Simulation summary

formula	system	theory	remark	log10(equilibrium coverage) of the molecularly adsorbed species at 250 °C, as a fraction of sites and with reactions neglected
a-SiO2 (4.1 OH/nm²)	Mo(CO)6 adsorbed on a full inhibitor layer of butanoic acid (bound by nPrCOOH + OH* → C4H7O2* + H2O; 3.4 per nm²), less one molecule per cell,, 1.45 nm² surface unit cell, gas-phase pressure of 10 Pa	transition-state theory on r2SCAN+rVV10	not checked against measurements; one patch of a glass that a learned potential made; the slab has a lower form; with estimated vibrations	-6.6